Simulation summary

cubic V₂TcCo₃Si₂ (space group #224), temperature: 300 / Boltzmann equation in r2SCAN / mean phonon Γ/ω at room temperature (r2SCAN BTE): 0.48 % / off-diagonal share of the lattice thermal conductivity at room temperature from r2SCAN Boltzmann transport: 2.67 %
monoclinic Cs₄SnGe₈ (space group #8), temperature: 300 / Boltzmann equation in r2SCAN / mean phonon Γ/ω at room temperature (r2SCAN BTE): 8.44 %